Computed values

Formula, Symmetry, Method, Formation energy [eV per atom]
CaPb2Te3, "R-3c, #167", r2SCAN+rVV10, -0.92
Tl8TeSe3, P-4, DFT-PBE, -0.27